Calculated properties

PET-OMat-S (machine-learned potential) predicts that BaSrPt2As2 (P-3m1, trigonal) has a ΔHf of -0.98 eV atom⁻¹.
GGA-PBEsol predicts that In2Al2PNSb2 (P3m1, trigonal) (superlattice with 1/1 periodicity) has a ΔHf of -0.05 eV atom⁻¹.
PET-OMat-S (machine-learned potential) predicts that Cd4S3Se (Amm2, orthorhombic) has a ΔHf of -0.64 eV atom⁻¹.
GGA-PBEsol gives Ca3La3Pb2 (R-3m, rhombohedral) (superlattice with 2/2 periodicity) a ΔHf of -0.40 eV atom⁻¹.
PET-OMat-S (machine-learned potential) predicts that TiNbCrN3 (P-3m1, trigonal) has a ΔHf of -1.05 eV atom⁻¹.
GGA-PBE gives Pd2CoNiGe2Si2 (Pm, monoclinic) (superlattice with 1/1 periodicity) (remark: doubtful: it includes the strain energy of another functional's geometry) a ΔHf of -0.37 eV atom⁻¹.
r²SCAN+rVV10 gives MoGeSi (I4mm, tetragonal) (remark: doubtful: it includes the strain energy of another functional's geometry) a ΔHf of -0.29 eV atom⁻¹.
SevenNet-0 (machine-learned potential) gives YInAlN3 (P3m1) a ΔHf of -0.75 eV atom⁻¹.